Relaxed structures from a DFT study of vanadium (V, which isn't a vacancy) on Al's site in Al2O3 (R-3c)

They can include metastable forms and reference structures, such as a clean host or a free molecule. Learned potentials proposed many of the starting structures, and made any amorphous part.

A periodic cell (Al75O114V, charge +1, net moment 1 μB), relaxed in HSE06:
190
Lattice="4.7596 10.9917 -4.3321 7.1393 -9.6178 -4.3321 -11.8989 -1.374 -4.3321" pbc="T T T"
Al 0.001 0 -11.084
Al 0.004 -2.754 -10.598
Al -2.379 1.379 -10.595
Al 2.38 1.373 -10.59
O -3.111 -2.864 -9.752
O -0.725 -1.262 -9.753
O -3.108 5.385 -9.75
O -3.112 -5.384 -9.748
O -0.923 -4.124 -9.749
O 1.65 -2.862 -9.747
O 4.031 -1.264 -9.746
O -3.302 0 -9.749
O 1.457 -0.005 -9.747
O 6.216 -0.001 -9.748
O -0.729 1.26 -9.746
O 4.029 1.26 -9.746
O -3.108 2.86 -9.748
O 1.65 2.858 -9.747
O -0.923 4.123 -9.75
Al -2.376 -1.38 -8.966
Al -4.767 -5.497 -8.907
Al 0.002 -5.502 -8.912
Al 2.384 -1.38 -8.909
Al 7.138 -1.375 -8.909
Al 4.76 2.745 -8.904
Al -4.758 2.753 -8.908
Al 0 2.752 -8.909
Al -2.384 6.87 -8.906
Al -4.76 -8.242 -8.421
Al -2.387 -4.145 -8.439
Al 2.39 -4.129 -8.435
Al -4.769 0.013 -8.439
Al 0.017 0.006 -8.443
Al 4.756 -0.002 -8.423
Al 9.518 0 -8.425
Al -2.38 4.13 -8.43
Al 2.38 4.113 -8.423
Al -4.759 8.243 -8.425
O -3.838 -9.618 -7.583
O -6.411 -8.356 -7.582
O -1.654 -8.357 -7.58
O -4.032 -6.755 -7.581
O 0.727 -6.763 -7.581
O -6.217 -5.493 -7.583
O -1.455 -5.496 -7.579
O 3.305 -5.499 -7.585
O 0.74 -4.253 -7.591
O -4.029 -4.228 -7.579
O 5.487 -4.231 -7.584
O -6.417 -2.637 -7.585
O -1.628 -2.647 -7.606
O 3.098 -2.637 -7.58
O 7.867 -2.635 -7.584
O -3.826 -1.389 -7.587
O 0.904 -1.376 -7.572
O 5.679 -1.374 -7.581
O 10.441 -1.374 -7.583
O -6.407 -0.115 -7.581
O -1.666 -0.084 -7.597
O 3.1 -0.115 -7.58
O 7.868 -0.113 -7.583
O -4.029 1.482 -7.579
O 0.724 1.485 -7.58
O 5.486 1.482 -7.58
O 10.247 1.485 -7.583
O -6.215 2.745 -7.581
O 3.302 2.745 -7.58
O 8.062 2.747 -7.583
O -1.454 2.761 -7.584
O -4.028 4.007 -7.583
O 0.731 4.01 -7.581
O 5.488 4.005 -7.58
O -6.41 5.607 -7.584
O -1.65 5.612 -7.585
O 3.112 5.607 -7.584
O -3.838 6.869 -7.584
O 0.928 6.872 -7.583
O -6.411 8.13 -7.586
O -1.657 8.134 -7.581
O -4.034 9.729 -7.582
Al 0.041 -2.796 -6.77
Al 9.519 -2.751 -6.75
Al -7.139 -6.869 -6.743
Al -2.382 -6.873 -6.739
Al 2.379 -6.869 -6.739
Al -4.79 -2.766 -6.74
Al 4.755 -2.747 -6.743
Al -7.139 1.373 -6.738
Al -2.382 1.424 -6.744
Al 2.378 1.375 -6.74
Al 7.137 1.373 -6.749
Al -4.758 5.494 -6.746
Al 0 5.496 -6.739
Al 4.76 5.484 -6.731
Al -2.386 9.618 -6.735
Al -4.758 -5.501 -6.258
Al -0.001 -5.512 -6.258
Al 4.758 -5.494 -6.257
Al -7.146 -1.372 -6.258
V -2.343 -1.359 -6.259
Al 2.379 -1.367 -6.257
Al 7.132 -1.378 -6.264
Al -9.519 2.747 -6.258
Al -4.768 2.749 -6.258
Al 4.759 2.745 -6.258
Al 0.006 2.755 -6.259
Al -2.379 6.87 -6.259
Al 7.142 6.867 -6.256
Al 2.378 -9.618 -6.248
Al 2.38 6.868 -6.25
O 4.032 -9.73 -5.418
O 1.651 -8.132 -5.415
O 6.409 -8.131 -5.416
O -0.924 -6.872 -5.413
O 3.835 -6.87 -5.418
O -3.107 -5.61 -5.415
O 1.648 -5.607 -5.417
O 6.408 -5.607 -5.414
O -5.486 -4.009 -5.416
O -0.725 -3.994 -5.424
O 4.026 -4.008 -5.419
O -3.304 -2.76 -5.405
O -8.063 -2.749 -5.418
O 1.435 -2.741 -5.415
O 6.213 -2.748 -5.416
O -10.249 -1.487 -5.418
O -5.485 -1.491 -5.42
O -0.767 -1.453 -5.421
O 4.026 -1.486 -5.417
O -7.869 0.112 -5.415
O -3.137 0.12 -5.424
O 1.641 0.112 -5.412
O 6.415 0.111 -5.411
O -10.443 1.375 -5.414
O -5.684 1.373 -5.414
O -0.932 1.376 -5.416
O 3.836 1.371 -5.415
O -7.869 2.635 -5.415
O -3.109 2.637 -5.414
O 1.651 2.634 -5.413
O 6.413 2.636 -5.416
O -5.487 4.233 -5.42
O -0.728 4.234 -5.416
O 4.031 4.232 -5.415
O -3.302 5.496 -5.418
O 1.458 5.495 -5.417
O 6.217 5.495 -5.414
O -0.728 6.758 -5.419
O 4.031 6.757 -5.419
O 1.652 8.357 -5.42
O 6.408 8.356 -5.423
O 3.836 9.617 -5.42
Al 4.758 -8.242 -4.574
Al -2.37 -4.147 -4.558
Al 2.385 -4.129 -4.574
Al -9.52 0 -4.573
Al -4.792 -0.001 -4.552
Al 4.759 -0.003 -4.575
Al -2.376 4.131 -4.573
Al 2.38 4.123 -4.573
Al 4.76 8.242 -4.576
Al 0.02 0.052 -4.533
Al 2.379 -6.872 -4.091
Al -4.773 -2.751 -4.075
Al 0.022 -2.78 -4.058
Al 4.754 -2.75 -4.097
Al -7.148 1.376 -4.09
Al -2.38 1.402 -4.071
Al 2.393 1.381 -4.09
Al 0 5.497 -4.092
Al 4.761 5.494 -4.09
O 3.11 -5.385 -3.252
O -1.644 -2.855 -3.262
O 3.1 -2.86 -3.257
O -4.031 -1.262 -3.255
O 0.717 -1.261 -3.261
O -1.462 0.008 -3.259
O -4.031 1.26 -3.252
O 3.109 5.383 -3.251
O 0.927 -4.137 -3.246
O -6.221 -0.001 -3.248
O 3.301 0 -3.25
O 0.733 1.268 -3.244
O -1.646 2.868 -3.246
O 3.111 2.862 -3.248
O 0.924 4.124 -3.249
Al -2.381 -1.372 -2.404
Al 2.379 -1.374 -2.408
Al 0.003 2.757 -2.399
Al -0.002 0.002 -1.907

A periodic cell (Al75O114V, charge +1, net moment 1 μB), relaxed in HSE06:
190
Lattice="4.7596 10.9917 -4.3321 7.1393 -9.6178 -4.3321 -11.8989 -1.374 -4.3321" pbc="T T T"
Al 0.002 0.001 -11.071
Al 0.002 -2.747 -10.591
Al -2.378 1.375 -10.588
Al 2.379 1.374 -10.587
O 4.037 1.262 -9.753
O -3.106 -5.384 -9.748
O -0.921 -4.122 -9.749
O -3.109 -2.861 -9.749
O 1.653 -2.859 -9.749
O -0.729 -1.261 -9.746
O 4.034 -1.263 -9.748
O -3.303 0 -9.744
O 1.458 0.001 -9.747
O 6.219 0 -9.748
O -0.73 1.261 -9.742
O -3.108 2.86 -9.746
O 1.653 2.859 -9.746
O -0.923 4.122 -9.749
O -3.11 5.385 -9.749
Al -4.759 -5.496 -8.907
Al 0.005 -5.49 -8.908
Al -2.381 -1.376 -8.925
Al 2.38 -1.374 -8.906
Al 7.141 -1.379 -8.902
Al 0.004 2.75 -8.908
Al -4.76 2.75 -8.915
Al 4.755 2.75 -8.9
Al -2.39 6.87 -8.91
Al -4.758 -8.242 -8.419
Al -2.375 -4.131 -8.433
Al 2.383 -4.118 -8.426
Al -4.761 -0.002 -8.428
Al 0.001 -0.001 -8.424
Al 4.758 0 -8.415
Al 9.522 0 -8.413
Al -2.378 4.132 -8.433
Al 2.38 4.121 -8.421
Al -4.762 8.246 -8.425
O -3.836 -9.618 -7.581
O -6.41 -8.355 -7.58
O -1.654 -8.355 -7.579
O -4.03 -6.759 -7.579
O 0.734 -6.764 -7.586
O -6.216 -5.494 -7.581
O -1.453 -5.5 -7.583
O 3.306 -5.495 -7.584
O -4.025 -4.242 -7.586
O 0.732 -4.239 -7.584
O 5.489 -4.229 -7.582
O -6.413 -2.634 -7.581
O -1.646 -2.643 -7.588
O 3.108 -2.634 -7.583
O 7.87 -2.634 -7.582
O -3.842 -1.382 -7.573
O 0.921 -1.374 -7.582
O 5.684 -1.372 -7.582
O 10.443 -1.373 -7.581
O -6.411 -0.112 -7.578
O -1.662 -0.114 -7.571
O 3.107 -0.111 -7.583
O 7.868 -0.11 -7.582
O -4.023 1.48 -7.57
O 0.722 1.485 -7.576
O 5.489 1.486 -7.581
O 10.249 1.488 -7.579
O -6.211 2.747 -7.582
O 3.302 2.747 -7.582
O 8.062 2.748 -7.581
O -1.452 2.761 -7.586
O -4.026 4.011 -7.581
O 0.73 4.008 -7.58
O 5.488 4.009 -7.58
O -6.409 5.609 -7.583
O -1.649 5.613 -7.584
O 3.11 5.608 -7.582
O -3.835 6.874 -7.584
O 0.925 6.858 -7.58
O -6.411 8.134 -7.582
O -1.65 8.137 -7.586
O -4.025 9.732 -7.583
Al -4.761 -2.777 -6.762
Al -7.152 1.378 -6.757
Al -2.357 1.405 -6.774
Al -7.14 -6.868 -6.743
Al -2.381 -6.868 -6.735
Al 2.375 -6.847 -6.725
Al 0.014 -2.755 -6.742
Al 4.759 -2.745 -6.74
Al 9.521 -2.748 -6.744
Al 2.379 1.373 -6.741
Al 7.139 1.374 -6.739
Al -4.76 5.505 -6.743
Al -0.001 5.489 -6.735
Al 4.76 5.496 -6.739
Al -2.388 9.605 -6.725
Al -4.759 -5.506 -6.26
Al -0.005 -5.496 -6.258
Al 4.764 -5.487 -6.251
Al -7.172 -1.373 -6.281
Al -2.36 -1.427 -6.3
Al 2.38 -1.373 -6.259
Al 7.139 -1.376 -6.258
Al 4.759 2.749 -6.256
Al -9.519 2.752 -6.259
Al -4.748 2.773 -6.274
Al 0.008 2.751 -6.258
Al -2.377 6.866 -6.259
Al 2.381 6.864 -6.254
Al 7.137 6.871 -6.259
Al 2.384 -9.612 -6.199
O 4.035 -9.729 -5.411
O 1.65 -8.128 -5.412
O 6.411 -8.13 -5.417
O -0.922 -6.87 -5.416
O 3.837 -6.867 -5.415
O -3.109 -5.608 -5.416
O 1.648 -5.606 -5.416
O 6.413 -5.606 -5.412
O -5.49 -4.01 -5.419
O -0.731 -4.009 -5.419
O 4.029 -4.007 -5.415
O -3.313 -2.75 -5.416
O -8.065 -2.746 -5.419
O 1.453 -2.746 -5.417
O 6.216 -2.747 -5.414
O -10.247 -1.484 -5.418
O -5.517 -1.494 -5.409
O -0.739 -1.487 -5.42
O 4.03 -1.485 -5.417
O -7.863 0.118 -5.412
O -3.146 0.078 -5.411
O 1.646 0.111 -5.417
O 6.412 0.112 -5.414
O -10.439 1.375 -5.415
O -5.683 1.386 -5.427
O -0.944 1.365 -5.417
O 3.835 1.374 -5.416
O -7.863 2.636 -5.418
O -3.104 2.62 -5.408
O 1.649 2.634 -5.413
O 6.412 2.635 -5.412
O -5.484 4.236 -5.418
O -0.73 4.231 -5.415
O 4.032 4.234 -5.414
O -3.302 5.496 -5.419
O 1.456 5.494 -5.414
O 6.217 5.497 -5.416
O -0.727 6.757 -5.417
O 4.031 6.759 -5.416
O 1.652 8.357 -5.417
O 6.409 8.358 -5.418
O 3.838 9.622 -5.417
Al 4.765 -8.237 -4.566
Al -2.375 -4.13 -4.572
Al 2.378 -4.119 -4.573
Al -9.523 -0.001 -4.572
V -4.722 -0.016 -4.573
Al -0.001 -0.009 -4.576
Al 4.758 0 -4.585
Al -2.378 4.137 -4.572
Al 2.38 4.123 -4.573
Al 4.761 8.244 -4.574
Al 2.38 -6.866 -4.082
Al -4.763 -2.798 -4.089
Al -0.003 -2.752 -4.092
Al 4.756 -2.75 -4.094
Al -7.168 1.392 -4.092
Al -2.338 1.421 -4.061
Al 2.372 1.374 -4.096
Al 0.003 5.497 -4.088
Al 4.76 5.498 -4.093
O 0.921 -4.122 -3.251
O -1.656 -2.859 -3.252
O 3.105 -2.859 -3.252
O 0.718 -1.26 -3.252
O -1.475 0.002 -3.26
O 3.296 0 -3.252
O 0.719 1.262 -3.253
O 3.104 2.858 -3.252
O 3.108 -5.382 -3.249
O -4.045 -1.29 -3.235
O -6.204 0.015 -3.245
O -4.007 1.273 -3.226
O -1.638 2.879 -3.24
O 0.925 4.124 -3.247
O 3.112 5.383 -3.249
Al -2.362 -1.381 -2.389
Al 2.37 -1.379 -2.41
Al 0.012 2.755 -2.397
Al 0.004 0.006 -1.924

A periodic cell (Al75O114V, net moment 2 μB), relaxed in HSE06:
190
Lattice="4.7596 10.9917 -4.3321 7.1393 -9.6178 -4.3321 -11.8989 -1.374 -4.3321" pbc="T T T"
Al 0 0 -11.078
Al 0.001 -2.75 -10.594
Al -2.378 1.376 -10.594
Al 2.381 1.372 -10.59
O -0.922 -4.129 -9.758
O -3.108 -2.863 -9.758
O -0.726 -1.26 -9.758
O -3.305 0.001 -9.758
O -0.723 1.266 -9.758
O -3.111 -5.385 -9.749
O 1.65 -2.859 -9.749
O 4.032 -1.261 -9.748
O 1.46 -0.002 -9.749
O 6.217 0.001 -9.749
O 4.031 1.262 -9.748
O -3.108 2.859 -9.749
O 1.652 2.855 -9.747
O -0.924 4.12 -9.749
O -3.112 5.38 -9.747
Al -4.762 -5.497 -8.905
Al 0.001 -5.495 -8.907
Al -2.38 -1.374 -8.935
Al 2.382 -1.376 -8.905
Al 7.139 -1.375 -8.907
Al -0.001 2.748 -8.907
Al 4.759 2.747 -8.905
Al -4.759 2.751 -8.905
Al -2.389 6.866 -8.905
Al -4.759 -8.244 -8.424
Al -2.381 -4.133 -8.434
Al 2.382 -4.122 -8.425
Al -4.768 0.006 -8.434
Al 0.01 0.004 -8.434
Al 4.76 0 -8.424
Al 9.519 0 -8.427
Al -2.381 4.124 -8.426
Al 2.378 4.113 -8.423
Al -4.76 8.246 -8.423
O -3.836 -9.618 -7.584
O -6.411 -8.356 -7.584
O -1.653 -8.356 -7.581
O -4.032 -6.76 -7.581
O 0.726 -6.757 -7.58
O -6.218 -5.499 -7.585
O -1.458 -5.499 -7.583
O 3.303 -5.493 -7.579
O -4.032 -4.238 -7.583
O 0.734 -4.239 -7.584
O 5.49 -4.233 -7.582
O -1.621 -2.657 -7.621
O -6.417 -2.638 -7.584
O 3.111 -2.636 -7.585
O 7.868 -2.636 -7.584
O -3.87 -1.39 -7.621
O 0.926 -1.373 -7.583
O 5.682 -1.375 -7.584
O 10.442 -1.374 -7.586
O -6.412 -0.11 -7.583
O -1.648 -0.076 -7.621
O 3.111 -0.112 -7.581
O 7.868 -0.112 -7.586
O -4.033 1.488 -7.583
O 0.732 1.486 -7.583
O 5.488 1.487 -7.584
O 10.248 1.486 -7.586
O -6.218 2.75 -7.581
O 3.303 2.746 -7.581
O 8.062 2.748 -7.584
O -1.455 2.754 -7.584
O -4.033 4.012 -7.585
O 0.729 4.007 -7.58
O 5.488 4.01 -7.58
O -6.41 5.608 -7.584
O -1.654 5.607 -7.579
O 3.109 5.603 -7.581
O -3.838 6.871 -7.582
O 0.919 6.859 -7.567
O -6.411 8.132 -7.584
O -1.654 8.131 -7.58
O -4.03 9.73 -7.58
Al -7.14 -6.871 -6.74
Al -2.382 -6.872 -6.738
Al 2.377 -6.865 -6.735
Al -4.776 -2.76 -6.74
Al 0.019 -2.756 -6.74
Al 4.761 -2.748 -6.74
Al 9.52 -2.748 -6.746
Al -7.14 1.376 -6.738
Al -2.382 1.394 -6.74
Al 2.382 1.373 -6.738
Al 7.139 1.373 -6.746
Al -4.76 5.497 -6.74
Al -0.003 5.491 -6.735
Al 4.76 5.495 -6.738
Al -2.381 9.618 -6.738
Al 2.381 -9.614 -6.254
Al -4.762 -5.499 -6.256
Al -0.002 -5.498 -6.258
Al 4.76 -5.497 -6.258
Al -7.14 -1.371 -6.258
Al 2.383 -1.375 -6.256
Al 7.137 -1.374 -6.261
Al -9.52 2.748 -6.258
Al 0.003 2.747 -6.258
Al 4.761 2.749 -6.258
Al -4.761 2.751 -6.256
Al -2.379 6.871 -6.258
Al 2.376 6.869 -6.254
Al 7.138 6.869 -6.258
V -2.38 -1.374 -6.244
O 4.032 -9.73 -5.417
O 1.649 -8.132 -5.411
O 6.411 -8.133 -5.417
O -0.923 -6.872 -5.415
O 3.837 -6.868 -5.414
O -3.11 -5.621 -5.413
O 1.65 -5.61 -5.414
O 6.411 -5.609 -5.416
O -5.511 -4.022 -5.419
O -0.728 -4.009 -5.418
O 4.036 -4.012 -5.415
O -3.348 -2.823 -5.387
O 1.479 -2.762 -5.419
O -8.063 -2.746 -5.414
O 6.218 -2.748 -5.417
O -10.246 -1.484 -5.411
O -5.488 -1.487 -5.418
O -0.641 -1.489 -5.387
O 4.033 -1.487 -5.417
O -7.869 0.113 -5.415
O 1.663 0.117 -5.413
O 6.405 0.114 -5.426
O -3.15 0.189 -5.387
O -10.442 1.374 -5.416
O -5.692 1.382 -5.413
O -0.923 1.374 -5.418
O 3.841 1.376 -5.415
O -7.872 2.638 -5.415
O 1.653 2.636 -5.415
O 6.411 2.638 -5.417
O -3.107 2.662 -5.419
O -5.488 4.236 -5.417
O -0.726 4.234 -5.414
O 4.031 4.234 -5.416
O -3.303 5.501 -5.415
O 1.458 5.494 -5.411
O 6.216 5.496 -5.416
O -0.73 6.757 -5.414
O 4.03 6.758 -5.417
O 1.651 8.356 -5.417
O 6.412 8.354 -5.414
O 3.837 9.617 -5.417
Al 4.76 -8.243 -4.575
Al -2.375 -4.145 -4.562
Al 2.387 -4.128 -4.573
Al -9.519 0 -4.573
Al -4.782 0.007 -4.562
Al 0.018 0.016 -4.562
Al 4.76 -0.001 -4.575
Al -2.378 4.131 -4.573
Al 2.381 4.122 -4.573
Al 4.76 8.243 -4.575
Al 2.379 -6.872 -4.091
Al -4.766 -2.762 -4.086
Al 4.758 -2.75 -4.093
Al 0.016 -2.747 -4.086
Al -7.146 1.379 -4.091
Al -2.389 1.386 -4.086
Al 2.388 1.377 -4.091
Al 0.002 5.496 -4.091
Al 4.759 5.496 -4.092
O 3.108 -5.386 -3.25
O -1.65 -2.861 -3.254
O -4.032 -1.263 -3.254
O -1.457 0.001 -3.254
O 3.108 5.383 -3.252
O 0.925 -4.124 -3.248
O 3.111 -2.862 -3.247
O 0.739 -1.26 -3.234
O -6.221 0.002 -3.249
O 3.305 0.001 -3.248
O -4.038 1.27 -3.234
O 0.733 1.265 -3.249
O -1.65 2.863 -3.248
O 3.11 2.861 -3.249
O 0.923 4.121 -3.248
Al -2.38 -1.374 -2.409
Al 2.386 -1.374 -2.403
Al 0.001 2.748 -2.406
Al 0.003 -0.003 -1.922
